Calculated properties

Compound; Case; Functional; d_max from Sn to its first coordination shell [angstrom]; Average lateral strain [%]
MnP-type SnPd; [100] axis strained uniaxially by +1.5%; r2SCAN meta-GGA; 2.821; -0.656